Calculated properties

crystal; system; method; shortest Re-Re bond length in the cluster [Å]; distance to the nearest surface C atom [Å]; net Bader charge of the cluster [e]; μ_spin(cluster), Hirshfeld [Bohr magnetons]; cluster–support adhesion energy, E_adh (gas-phase cluster fixed in the adsorbed geometry as reference, positive for binding) [eV]
supported Re_2 cluster on a graphene sheet; lowest in energy among the heaped or upright isomers; r2SCAN+rVV10; 2.13; 2.27; 0.60; 1.9; 1.99